With DFT (PBEsol), we obtain for rhombohedral thallium arsenic selenide (Tl3AsSe3) [#160] ([1-100] axis strained uniaxially by +2.25%) an a-axis length of 9.957 Å, a lattice parameter c of 6.896 Å, a mass per unit volume of 7.862 g/cc, a mean nearest-neighbour distance of 2.697 Å, a shortest Se–neighbor distance in the first coordination shell of 2.414 Å and a distance from Se to its farthest first-shell neighbor of 2.416 Å. When unstrained Tl3AsSe3 (R3m) is measured, a = 9.87, c = 7.094 Å (single crystal) and the density is 7.83 g/cm³. Calculations on orthorhombic MgHgO2 [#59] with SevenNet-l3i5 (machine-learned potential) yield a lowest Γ-point phonon frequency excluding acoustic modes (imaginary reported as negative) of 43.81 cm^-1. Calculations on orthorhombic NbCo6Cu5 [#65] with DFT (PBEsol) yield a bulk modulus K of 204 GPa. With hybrid DFT (HSE06), we obtain for orthorhombic TiSnO4 [#19] a volume per atom of 11.6 Å³ per atom. With HSEsol, we obtain for tetragonal PbAl2ZrO6 [#123] a calculated band gap Eg of 2.95 eV. Calculations on orthorhombic dichlorodifluoromethane (CCl2F2) [#43] (P = 4 GPa) with HSE06+D3 yield a calculated band gap Eg of 7.48 eV. With DFT (PBEsol), we obtain for rhombohedral In5Al2N3P4 [#160] a ΔHf of -0.12 eV atom⁻¹. With WC, we obtain for monoclinic CaCd2S3 [#12] (same cell size and shape as CaMg2S3) a me* of 0.41 m₀.